Calculated properties

Crystal; Case; Method; Remark; Areal density of Ti-O bonds from electrode to oxide [per nm²]; Mean length of Ti-O bonds from electrode to oxide [Å]
stack of monoclinic HfO2(010) between TiN(001) electrodes with 3.7 more O per nm²; the stack's interface 2; DFT (r2SCAN); one small model of the interface; 11.2; 1.94